Crystal, Symmetry, System, Functional, Remark, ΔEB(In 3d) relative to the same site in the perfect lattice [eV], ΔEB(In 3d) relative to the perfect-crystal In site average [eV], Initial-state contribution to the In 3d core-level shift relative to the same site in the perfect crystal [eV], Screening contribution to the In 3d binding-energy shift with respect to the corresponding site in the pristine crystal [eV]
InGaZnO4 (indium gallium zinc oxide), No. 10, "defect pair of a tungsten atom occupying an indium lattice site and interstitial oxygen, Ga and Zn ordered in rows, charge +3, on the In site with 6 O at 2.17 to 2.23 Å and the O site with 1 Ga at 1.94 Å and 3 In at 2.21 to 2.23 Å, atom: In with 7 O at 2.13 to 2.63 Å, 3.4 Å from the defect", r2SCAN ΔSCF, "such values missed their lab check, which had only other elements", 1.12, 1.09, 1.17, -0.05